zinc tin arsenide (space group #160) by r2SCAN+rVV10 → permittivity at 633 nm (ε1) 12, permittivity at 633 nm (ε2) 8.1
In3CuPd4 (space group #123) by r²SCAN → permittivity at 633 nm (ε1) -9.3, permittivity at 633 nm (ε2) 8.2
Ni6NbSb (space group #25) by r²SCAN → permittivity at 633 nm (ε1) 3.6, permittivity at 633 nm (ε2) 30
Mo3Zr2Si4 (space group #14) by r²SCAN → permittivity at 633 nm (ε1) -0.93, permittivity at 633 nm (ε2) 20